Calculated properties

## amorphous Si3N4 with 4.3 NH2 and 4.3 NH per nm², reaction C2H3O2* + H* → CH4 + CO2* at a full inhibitor layer of acetic acid (bound by AcOH + NH2* → C2H3O2* + NH3; 4.3 per nm²), 1.16 nm² cell
transition-state theory on ωB97M-V//r²SCAN+rVV10 results
remark: r2SCAN+rVV10 missed its lab check on layers' densities and losses; its edge-sharing tetrahedra may be unusually reactive; one patch of a glass that a learned potential made; the loss may only thin the layer; the slab has a lower form; with estimated vibrations
common logarithm of the net per-site reaction rate in s⁻¹ at 150 °C, competition from other reactions ignored: -34.6
common logarithm of the net per-site reaction rate in s⁻¹ at 250 °C, competition from other reactions ignored: -25.5
common logarithm of the net per-site reaction rate in s⁻¹ at 350 °C, competition from other reactions ignored: -19.3
common logarithm of the net per-site reaction rate in s⁻¹ at 450 °C, competition from other reactions ignored: -14.8

## Si(100)-(2×1), with one H on each dimer atom, ordered monolayer of the alkene C8H7F9 (Si-H* + R-CH=CH2 → Si-CH2CH2R*, R = 1H,1H,2H,2H-perfluorohexyl)
optB88-vdW on rev-vdW-DF2 geometries results
remark: not checked against measurements; a small difference, which magnifies errors
differential reaction energy per molecule from 2.26 to 3.38 molecules/nm² (negative = favorable): -2.2 eV

## the gas-phase reaction InH2Br → InHBr + H
a collision-limit estimate on ωB97M(2)//PBE0-D3(BJ) results
remark: not checked against measurements
upper bound on log10(k∞/s⁻¹) at 200 °C: -15.1
upper bound on log10(k∞/s⁻¹) at 300 °C: -9.5
upper bound on log10(k∞/s⁻¹) at 400 °C: -5.6

## LaRhIn2 in Cmcm, r²SCAN meta-GGA geometry, axes labelled b, c, a from longest to shortest
LAK results
vF (Fermi-surface average): 5.80 ×10⁵ m/s

## low-density amorphous InGaZnO4 (5.24 g/cm³), O atom (bonded to 1 In, 2 Ga and 1 Zn at 1.93 to 2.19 Å), non-defective cell, melt-quench realization 1
r²SCAN with semicore states results
remark: such values missed their lab check; a learned potential made the glass
¹⁷O quadrupole coupling C_Q (eQV_zz/h): -1.77 MHz

## Li + Si system (two neutral atoms in free space), lowest potential curve found, separated-atom asymptote set to zero
scalar-relativistic CCSD(T) results
remark: not checked against measurements
interaction energy at a separation of 2 Å: -1.357 eV

## elementary step SiIN(C(CH3)(NCH3))(CH3)* → SiN(C(CH3)(NCH3))(CH3)* + I* on the nickel-terminated (100) surface of δ-Ni2Si (lattice parameters b < a < c)
r²SCAN+rVV10//rev-vdW-DF2 results
remark: not checked against measurements; an adsorbate has partly split; the surface itself rearranges
energy change of the surface reaction, each species adsorbed on its own: -0.52 eV

## zinc-blende Si0.5Ge0.5 in F-43m, C in an interstitial position (C_i), an ordered alloy, charge +1, spin 1/2, about C2v symmetry, nucleus: Si with 4 Ge at 2.38 to 2.40 Å, 5.39 Å from the atom with the most spin, mean of 4 alike
r²SCAN on HSE06 geometries results
remark: sensitive to the k-mesh; rough, as it's sensitive to the k-mesh; the isotropic part lacks core polarization
A_iso(²⁹Si): -9.69 MHz
²⁹Si anisotropic hyperfine parameter b (with A∥ = a + 2b): -1.69 MHz

## an adatom of C on free-standing monolayer phosphorene
r²SCAN+rVV10+SOC results
remark: the same atoms are lower as another defect; such values missed their lab check
donor level (0/1+) above Ev: -0.27 eV
donor level (0/1+) below Ec: 1.31 eV
ε(+1/0) vs. vacuum: -5.47 eV
acceptor level (1−/0) above Ev: 0.80 eV
acceptor level (1−/0) below Ec: 0.23 eV
ε(0/-1) vs. vacuum: -4.39 eV

## the gas-phase reaction Sb(OH)2 → Sb(OH) + OH
a collision-limit estimate on ωB97M-V//PBE0-D3(BJ) results
remark: not checked against measurements
upper bound on log10(k∞/s⁻¹) at 200 °C: -20.1
upper bound on log10(k∞/s⁻¹) at 300 °C: -13.7
upper bound on log10(k∞/s⁻¹) at 400 °C: -9.2

## the gas-phase reaction Hf(CH3)2Cp2 + Si(OH)(CH3)(OSiH3)2 → Hf(OSi(CH3)(OSiH3)2)(CH3)2Cp + CpH, second reactant: a molecular model of a silanol beside a methyl; surface modeled: a low-k organosilicate
PW6B95-D3(BJ)//ωB97X-D3(BJ) results
remark: not checked against measurements
ΔH of reaction at 298 K: -11.3 kJ mol⁻¹

## Ru (ruthenium) in P63/mmc, freestanding NW (wire axis ∥ [10-10], D = 1.15 nm), 36 atoms per unit cell
r²SCAN results
proportion of bulk bonds up to 3.17 Å long missing from the unrelaxed as-cut structure: 22 %
undercoordinated atom fraction (as cut, before relaxation): 67 %

## reaction MoCpN* → Mo(Cp)* + N* on Mo(111)
harmonic transition-state theory on r²SCAN+rVV10//rev-vdW-DF2 results
remark: the same calculation in rev-vdW-DF2 missed its lab check on barriers
log10 kf(200 °C) in s⁻¹: 3.8
log10 kf(300 °C) in s⁻¹: 5.4
log10 kf(400 °C) in s⁻¹: 6.6
log10 of the backward rate constant in site⁻¹ s⁻¹ at 300 °C and unit coverages: 1.8

## gas-phase reaction SnH3(OiPr) → SnH2(OiPr) + H
ωB97M(2)//PBE0-D3(BJ) results
enthalpy of bond dissociation at 298 K: 310.5 kJ mol⁻¹

## amorphous In-Zn oxide (In:Zn = 1:1), Zn atom (bonded to 4 O; 3.85 Å from the defect) at interstitial H (charge +1; as a hydroxyl; nearest metals In at 2.5 Å, In at 2.7 Å, In at 2.7 Å, Zn at 2.8 Å and Zn at 2.9 Å)
r²SCAN results
remark: such values missed their lab check; a learned potential made the glass; includes a lasting rearrangement of the glass
⁶⁷Zn quadrupole coupling C_Q (eQV_zz/h): 11.5 MHz
quadrupolar asymmetry parameter ηQ: 0.56

## wurtzite aluminum nitride, Y–vacancy complex (Y_Al–V_Al), lowest formation energy configuration for each q
DD-r²SCAN results
remark: its two charges lie on unlike sites or axes; not checked against measurements
double acceptor level (2−/1−) above Ev: 2.84 eV
shift per unit pressure of the (-1/-2) defect level measured from the valence band edge, ET − EV: -8 meV/GPa
∂(E_CBM − ε(-1/-2))/∂P: 52 meV/GPa

## the reaction CH3N(C)CH3* → CH3N(C)CH2* + H* on Cu(111)
r²SCAN+rVV10//rev-vdW-DF2 results
remark: not checked against measurements
energy change of the surface reaction, each species adsorbed on its own: 1.08 eV

## 3C-silicon carbide in F-43m, substitutional Cr on the Si site (Cr_Si), lowest formation energy configuration for each q
HSE results
remark: a charge isn't stable at this strain; not checked against measurements
formation energy relative to the unstrained crystal at +2% biaxial strain in the (001) plane, most stable orientation, defect charge +1, Fermi energy at the valence band edge: 79 meV

## antipolar Pbca-ZrO2 with 6.25% of the host cations replaced by germanium, stress-free, Zr30Ge2O64 SQS supercell, one configuration
DFT-LDA results
remark: not checked against measurements
relative energy with respect to the ferroelectric Pca2_1 phase: 6.5 meV per formula unit

## amorphous Al2O3 surface bearing 7.2 OH groups per nm², reaction [C6H6N]* + MoCl5 → Cl* + [C6H6N]MoCl4 at a full inhibitor layer of aniline (bound by aniline + OH* → C6H6N* + H2O; 4.5 per nm²), less one molecule per cell,, 1.11 nm² of surface per supercell
HSE06-D3(BJ)//r²SCAN+rVV10 results
remark: not checked against measurements; from a constrained structure, not a true saddle; one patch of a glass that a learned potential made; the slab has a lower form
ΔE‡ relative to the separated reactants: -0.68 eV
barrier height measured from the adsorbed state: 0.06 eV

## tetragonal P42/nmc ZrO2, film constrained in plane to the (101) net of the polar phase, biaxially strained by +1%, in its own energetically favored orientation
r²SCAN+rVV10 results
volume per cation site: 33.89 Å^3
σ∥ (mean in-plane stress, tensile positive): 2.3 GPa

## AlF2I_ads → AlFI_ads + F_ads on aluminum-terminated Al3Ta(110)
rev-vdW-DF2 results
remark: this method puts whole depositions too far uphill
energy change of the surface reaction, each species adsorbed on its own: 0.77 eV

## gas-phase ion-pair formation e⁻ + SiCl2(NEtMe) → SiCl(NEtMe)⁺ + Cl⁻ + e⁻
PBE0-D3(BJ)//ωB97X-D3(BJ) results
remark: not checked against measurements
thermochemical threshold at 0 K: 7.56 eV

## aqueous [Al(C7H3NO4)(H2O)3]⁺, octahedral, singlet, ligand bound by 2 carboxyl O and 1 ring N; ligand, in any protonation state: dipicolinate
ωB97M-V/SMD//B3LYP-D4 with 12 explicit outer waters results
total IAO charge on the outer water molecules: 0.42 e